{"compound": "orthorhombic Na2SrZnBi2", "space_group": "#26", "method": "r2SCAN+rVV10", "volume [Å³/atom]": 29.1}
{"compound": "rhombohedral Ag5CuF8", "space_group": "#160", "method": "hybrid DFT (HSE06)", "sizes of the largest moments within atomic spheres (Cu) [μB]": 0.81, "sizes of the largest moments within atomic spheres (Ag) [μB]": 0.20}
{"compound": "Ra3Ir2H12", "space_group": "P-3m1", "method": "DFT (r2SCAN)", "electrons per atom (filled shells, Ir 5d)": 8.2, "band centre from the valence band top (filled shells, Ir 5d) [eV]": -1.11, "electrons per atom (filled shells, H 1s)": 1.4, "band centre from the valence band top (filled shells, H 1s) [eV]": -2.26}
{"compound": "cubic La6Mg2N", "space_group": "#225", "method": "DFT (r2SCAN)", "interband ε2 (3 eV)": 6.6, "interband ε2 (5 eV)": 2.9}